Simulation summary

Within LAK on r²SCAN geometries, the 96 O atoms in amorphous In-Ga-Zn oxide (In:Ga:Zn = 5:1:3) (defect-free, quenched sample 6) (remark: such values missed their lab check; a learned potential made the glass) is found to have a ¹⁷O C_Q magnitude averaged over all sites of 2.89 MHz, a ¹⁷O QCC C_Q (mean magnitude over the 26 oxygen atoms coordinated to 3 metal centers) of 4.23 MHz, a ¹⁷O QCC C_Q (mean magnitude over the 67 oxygen atoms coordinated to 4 metal centers) of 2.39 MHz and a ¹⁷O QCC C_Q (mean magnitude over the 3 oxygen atoms coordinated to 5 metal centers) of 2.44 MHz.
The 102 O atoms in amorphous GaZnO_x (Ga/Zn = 5/1) (defect-free, quenched sample 4) was studied in LAK on r²SCAN geometries (remark: such values missed their lab check; a learned potential made the glass), where its ¹⁷O C_Q magnitude averaged over all sites equals 4.47 MHz, its ¹⁷O QCC C_Q (mean magnitude over the 86 oxygen atoms coordinated to 3 metal centers) equals 4.77 MHz and its ¹⁷O QCC C_Q (mean magnitude over the 15 oxygen atoms coordinated to 4 metal centers) equals 2.80 MHz.